crystal  space group  system  functional  remark  result
h-BN  -  boron-on-nitrogen antisite defect paired with a carbon substitutional on nitrogen, at the measured lattice, charge -1  r2SCAN  such values missed their lab check, which had only other elements  initial-state B 1s binding-energy shift from the perfect crystal (one atom 3.7 Å from the defect's centre) -1.28 eV; initial-state B 1s binding-energy shift from the perfect crystal (one atom 4.0 Å from the defect's centre) -0.61 eV
bare Al(111)  -  C atom (in C5H5; bonded to H and 2 C, and to Al of the surface) of the adsorbed product of the step CoCp2 → Co(C5H5)* + C5H5*, coverage 0.91 per nm²  r2SCAN on r2SCAN+rVV10 geometries  the product may have lower forms  Bader charge of C (ground state) -0.40 e; Bader charge of C (with the core hole, counting its charge) -1.36 e; adsorbate's gain of Bader electrons with the core hole (which overstates the charge transfer) 0.55
monoclinic HfO2  No. 14  lutetium substitutional on hafnium paired with a tin substitutional on hafnium, charge 0, spin 1/2, about C1 symmetry, nucleus: Lu with 7 O at 2.13 to 2.39 Å, part of the defect, 4.5 Å from the atom with the most spin  PBEsol on HSE06 geometries  the isotropic part lacks core polarization  isotropic ¹⁷⁵Lu hyperfine coupling a 34.0 MHz; axial ¹⁷⁵Lu hyperfine coupling b (A∥ = a + 2b) 16.4 MHz
O3 on a GaAs(110) slab terminated by one OH per top Ga atom and one H per top As atom  -  coverage 0.74 per nm², intact  ωB97M-V//r2SCAN+rVV10  not checked against measurements; the surface is metastable, as it has a lower form; at best metastable, as a reacted form is lower in r2SCAN+rVV10; a bond of the surface opens  adsorption energy (negative if bound) -2.03 eV
amorphous form of Ga2O3  -  O atom (bonded to 3 Ga; 3.15 Å from the defect) at an O vacancy holding two H (charge +2; as one H on metal and a hydroxyl; the missing O was bonded to 3 Ga; nearest metals Ga at 1.9 Å, Ga at 2.3 Å, Ga at 2.5 Å, Ga at 2.7 Å and Ga at 2.9 Å)  LAK on r2SCAN geometries  such values missed their lab check; a learned potential made the glass  quadrupole coupling C_Q of ¹⁷O 4.45 MHz
the reaction HCOOH* → COOH* + H* on Rh(111) precovered with 9.9 F per nm²  -  1.01 nm² cell  RPBE//rev-vdW-DF2  the barrier may be too high, as the path starts above the reactants' lowest state; any barrier to entering the layer is left out  energy of the transition state relative to the gas-phase reactant 0.72 eV
uncovered (0001) face of titanium  -  Cl atom (in Cl4Mo; bonded to Mo, and to 3 Ti of the surface; one of 3 alike) of the adsorbed product of the step MoCl5 → MoCl4* + Cl*, coverage 0.84 per nm²  r2SCAN+rVV10  the product may have lower forms  bond length Cl-Mo 2.57 Å; shortest bond length Cl-Ti (to the surface) 2.52 Å; longest bond length Cl-Ti (to the surface) 2.63 Å; height above the adsorbate-free surface's top heavy atom 1.8 Å
rutile (TiO2)  -  chromium substitutional on titanium, charge +2, atom: Ti with 6 O at 1.84 to 2.22 Å, 3.6 Å from the defect  PBEsol ΔSCF on r2SCAN geometries  such values missed their lab check, which had only other elements  core-level Ti 2p binding-energy shift (relative to the perfect crystal) -0.13 eV
Zn(C2H5)2* on hfac-precovered Ru(0001) (1.3 hfac/nm²)  -  1.59 nm² cell, hfac: hexafluoroacetylacetonate  RPBE//rev-vdW-DF2  the same calculation in rev-vdW-DF2 missed its lab check on clean surfaces; an adsorbed state may be short-lived; it may split as it lands  adsorption energy (negative if bound) 0.32 eV
Ni(CH2CHCH2)2* ⟶ Ni(CH2CHCH2)* + CH2CHCH2* on Al/Ni-terminated NiAl(110) with a C2H5 areal density of 5.3 per nm²  -  0.94 nm² cell  optB88-vdW//rev-vdW-DF2  the same calculation in rev-vdW-DF2 missed its lab check on clean surfaces' barriers; the layer has a lower arrangement that the search missed; the layer rearranges into a higher form than its reference, and a lower one may exist  activation barrier from the adsorbed reactant 1.67 eV; energy of the transition state relative to the gas-phase reactant 1.11 eV
gaseous SeCl(NHtBu)  -  name: (tert-butylamido)chloroselenium  ωB97M-V//ωB97X-D3(BJ)  -  Se 4p share of the extra electron's orbital in the fragmented anion 45 %; N 2p share of the extra electron's orbital in the fragmented anion 36 %; Cl 3p share of the extra electron's orbital in the fragmented anion 12 %; C 2p share of the extra electron's orbital in the fragmented anion 4 %; root-mean-square radius of the extra electron's orbital in the fragmented anion 2.1 Å
gaseous PbMe4  -  name: tetramethyllead  binary-encounter-Bethe (BEB) theory on G0W0 levels//ωB97X-D3(BJ)  not checked against measurements; too low, as an outer core shell is left out  electron-impact ionization rate coefficient (Maxwellian electrons, kT = 2 eV) 5.7e-16 m³/s; electron-impact ionization rate coefficient (Maxwellian electrons, kT = 3 eV) 4.4e-15 m³/s; electron-impact ionization rate coefficient (Maxwellian electrons, kT = 5 eV) 2.7e-14 m³/s; electron-impact ionization rate coefficient (Maxwellian electrons, kT = 10 eV) 1.3e-13 m³/s
GaAlSb2  No. 115  gadolinium substitutional on gallium, an ordered alloy  r2SCAN+rVV10 with HSE06 band edges  -  only stable charge 0.00 e
amorphous In-Ga mixed oxide with a molar In-to-Ga ratio of 1:1  -  O atom (bonded to 3 In and 1 Ga at 1.87 to 2.45 Å), defect-free, quenched sample 5  HSE06 on r2SCAN geometries  such values missed their lab check; a learned potential made the glass  quadrupole coupling C_Q of ¹⁷O 2.76 MHz
amorphous In-Ga-Zn-O (In:Ga:Zn = 5:1:6)  -  In atom (bonded to 5 O at 2.05 to 2.29 Å), defect-free, quenched sample 6  r2SCAN  such values missed their lab check, which had only other elements; a learned potential made the glass; the sign means little, as η is near 1  quadrupole coupling C_Q of ¹¹⁵In 277 MHz; field-gradient asymmetry η 0.97
a-SiO2 (4.1 Si-CH3/nm²)  -  N atom (in NH; bonded to H, and to C and Si of the surface) of reacted atomic N (turned into CH3N (with CH3 from the slab, on Si)), coverage 0.69 per nm²  PBEsol ΔSCF on r2SCAN+rVV10 geometries  not checked against measurements; one small patch, and a learned potential made the glass; other products may be lower  core-level N 1s binding-energy shift (relative to N bonded to 3 H in gaseous NH3) -1.24 eV
SiBr3* dissociation into SiBr2* + Br* on ScSi(010) (Sc/Si termination, c < a < b setting)  -  -  harmonic transition-state theory on optB88-vdW//rev-vdW-DF2  the same calculation in rev-vdW-DF2 missed its lab check on barriers; further bonds break past the saddle  log10 of the forward rate constant in s⁻¹ (200 °C) 12.0; log10 of the forward rate constant in s⁻¹ (300 °C) 12.1; log10 of the forward rate constant in s⁻¹ (400 °C) 12.1; log10 of the backward rate constant in s⁻¹ (300 °C, per site at unit coverages) -0.2
bixbyite In2O3  Ia-3  Ir on In's site, charge +1, spin 1/2, on the In site with 6 O at a mean 2.18 Å, about Ci symmetry, nucleus: In with 6 O at 2.11 to 2.22 Å, 3.83 Å from the atom with the most spin, mean of 4 alike  DD-PBE0 on HSE06 geometries  the isotropic part lacks core polarization  isotropic ¹¹⁵In hyperfine coupling a 9.33 MHz; axial ¹¹⁵In hyperfine coupling b (A∥ = a + 2b) 1.14 MHz
Au  No. 225  nitrogen at an interstitial site, most stable site, N next to 4 Au  r2SCAN  rough, from a coarse k-mesh  relaxation volume 12.4 Å³
wurtzite AlN  P63mc  S on N's site next to a vacancy of Al, charge +1, spin 3/2, about Cs symmetry, nucleus: S with 3 Al at 2.26 to 2.30 Å, part of the defect, 2.93 Å from the atom with the most spin  HSE06  the ground state is unsure  quadrupole coupling eQVzz/h of ³³S -3.85 MHz; field-gradient asymmetry η 0.01; net spin on the atom (in its Voronoi cell) 0.152 electrons; net s spin on the atom (in its PAW sphere) 0.021 electrons; net p spin on the atom (in its PAW sphere) 0.096 electrons; net d spin on the atom (in its PAW sphere) 0.005 electrons
the third transition state in the aqueous cleavage of the Si-Si bond of SiH-Si at a corner of a ten-atom cage cut from silicon and capped with H, as on a (111) face (a cluster model of silicon) by water (helped by H3PO4)  -  3 further explicit waters, etchant at 1 mol/L, associative path; at this point: 2 H transfers  ωB97M-V/SMD//B3LYP-D4  -  intrinsic atomic orbital charge on the central Si 0.67 e; intrinsic atomic orbital charge on the leaving Si -0.18 e
amorphous Al2SiO5 network  -  reaction Si-O + H2 → Si-H + H-O of one molecule with one Si-O bond, at one 1.62 Å bond picked as typical, with the attacked Si bonded to 5 O, and the leaving O to 1 Si and 2 Al at angles of 93° and 132° to the bond  PBE0-D3(BJ) on r2SCAN+rVV10 geometries  not checked against measurements; a learned potential made the glass; the search is unsure in glasses with a metal  energy of the molecule beside the bond before it reacts (relative to the free gas and the empty glass) 0.15 eV
tin-doped ZrO2 in the polar Pca2_1 phase, Sn on 6.25% of cation sites  -  (001) film at -2% biaxial strain, one quasi-random Zr30Sn2O64 cell, uniform polarization reversal with oxygen crossing the cation planes, through Pbcm  HSE06 on r2SCAN+rVV10 geometries  not checked against measurements  switching barrier 149.3 meV per formula unit
antimonselite (Sb2Se3)  -  carbon substitutional on antimony, on the 4c site with 5 Se neighbours at a mean 2.84 Å  DD-RSH-CAM  a charge may not be stable; this method missed its lab check  transition level above valence band (0/-1) 1.26 eV; transition level below conduction band (0/-1) 0.11 eV